First-principles data

formula; space group; case; theory; remark; result
Nd2Co3Al9; Cmcm; (310) surface, no spin; r²SCAN; -; E_surf 1.61 J/m^2
Ru4AlGe3; P4/mmm; -; r²SCAN; -; bulk modulus K 231 GPa
HoMnAl; No. 74; (011) face; r²SCAN; -; "r²SCAN adsorption energy of H -0.74 eV; r²SCAN adsorption energy of S -3.35 eV; hydrogen adsorption energy minus sulfur adsorption energy with the r2SCAN meta-GGA functional 2.61 eV"
C6H4O4N2; No. 14; -; r2SCAN+rVV10; -; "self-trapped hole level depth 1.13 eV; self-trapped hole (STH) binding energy 0.35 eV"
TiWB; Cmcm; (010) surface; PET-MAD, on structures that it relaxed and DFT didn't; on the Ti side of (010), next to B and Ti; machine-learned force field (MLFF) energy of side-by-side CO dissociation products at MLFF-optimized geometries -5.21 eV
MgSi; P21/m; interstitial O; r²SCAN; -; "binding energy Eb of one inserted O atom 4.36 eV; relaxation volume Ω_rel of an interstitial oxygen atom 6.6 Å³; total magnetic moment of the cell with one extra O atom relative to the pristine cell 0.00 μ_B"
ZnGa2GeN4; Pmn21; face: (0 1 0); a search for surface states (r2SCAN); may differ on a face or cut of like energy; "calculated energy range of the band gap covered by surface states 0.46 eV; calculated extent of occupied surface states into the band gap 0.29 eV; calculated intrusion of empty surface bands into the bulk gap 0.17 eV"
Th3Ge2; No. 127; (111) face; r²SCAN; -; work function Φ 3.53 eV